Simulation summary

PBEsol ΔSCF on r2SCAN+rVV10 geometries predicts that a surface Pd atom (bonded to H and 9 Pd; level with the adsorbate-free surface's top heavy atom; one of 2 alike) beside reacted SiH(NMe2)3 (split into C6H18N3Si (on Pd) and H (on Pd)) on bare Pd(111) (coverage 0.95 per nm²) (remark: its lab check passed, but had no case like this; other products may be lower) has a binding energy of the Pd 3d5/2 photoemission line (zero at the Fermi level, calibrated using one measured line) of 335.08 eV and a Pd 3d5/2 chemical shift referenced to the substrate's own Pd 3d5/2 line of -0.01 eV.